First-principles data

With MS2, we obtain for In substituting for Hf in HfSnS4 (space group Imma) (1 in 4) (remark: doubtful: it includes the strain energy of another functional's geometry) a substitution energy E_sub of 4.20 eV. Calculations on a Pd-on-Co substitution in L12 Co3V (1 in 24) with DFT (r2SCAN) yield a unit-cell edge length a of 3.494 Å, an average nearest-neighbor distance at the 12-coordinate dopant site of 2.525 Å and a volume change per atom of 1.561 %.